Simulation summary

1. trigonal intermetallic Co4NiCu (11-20) surface [P3m1, trigonal], 7.4 Å thick film: r2SCAN density of states within about 0.2 eV of the Fermi energy 0.808 states/eV per atom, spin polarization near the Fermi level -58.75 %, highest spin moment of any atom 2.114 μB
2. RuPt2Au [R-3m], (11-20) surface, 6.9 Å film: PBEsol density of states within about 0.2 eV of the Fermi energy 1.443 states/eV per atom
3. In2GaTe3 [I4/mmm]: TM density of states within about 0.2 eV of the Fermi energy 0.453 states/eV per atom
4. orthorhombic ScHfGe4 (scandium hafnium germanide) [Amm2, orthorhombic], (010) facet, 3.8 Å thick film: PBEsol density of states within about 0.2 eV of the Fermi energy 0.406 states/eV per atom